When a neutral oxygen-site vacancy (site 4 of 8) in monoclinic ordered Mg₀.₃₇₅Zn₀.₆₂₅O in Pm, no. 6 (cell size N_atoms = 32) is calculated with HSE06@PBE, the calculated largest eigenvalue gap in the neighborhood of the Fermi level is 2.584 eV and the calculated energy of the lowest unoccupied state relative to the highest occupied state is 2.584 eV.